[r2SCAN meta-GGA] F in fcc Ir: grain-boundary diffusion, Σ9 (221)[11̄0] symmetric tilt (remark: this method missed its lab check): ΔE_seg (reference: most stable solute site in bulk Ir, negative = segregation favored) = -1.78 eV
[GGA-PBEsol] titanium diffusion along the coincidence-site-lattice interface between iridium (111) and nitrogen-terminated TiN(111), near-coincidence 16:13 cell, rotated through 13.9°, TiN layer under 0.8% and 0.8% in-plane strain (remark: the same calculation in r2SCAN missed its lab check; an idealized interface): ΔE_seg (reference: most stable solute site in bulk Ir, negative = segregation favored) = -1.84 eV
[rev-vdW-DF2] N diffusion along the coincidence interface of Ir(111) with two sheets of graphene, cell matching 13:16, misorientation 13.9°, strain on graphene -0.5%/-0.5% (remark: the same calculation in r2SCAN missed its lab check; an idealized interface): ΔE_seg (reference: most stable solute site in bulk Ir, negative = segregation favored) = -2.89 eV